formula  case  theory  remark  initial-state ΔBE(O 1s) vs. the O mean in the defect-free film [eV]  initial-state chemical shift of the O 1s XPS binding energy from the same atom's defect-free value [eV]
amorphous In-Zn oxide (In:Zn = 1:1)  O atom (bonded to 4 Zn; 3.92 Å from the defect) at an O vacancy holding one H (charge +1; as H on metal; the missing O was bonded to 1 In and 3 Zn; nearest metals Zn at 1.7 Å, In at 2.2 Å, Zn at 2.4 Å, Zn at 2.5 Å and In at 3.3 Å)  r²SCAN  not checked against measurements; a learned potential made the glass; without the cell's charged background, about 0.2 eV higher per unit of positive charge; with the core hole its sign may differ  -0.15  0.04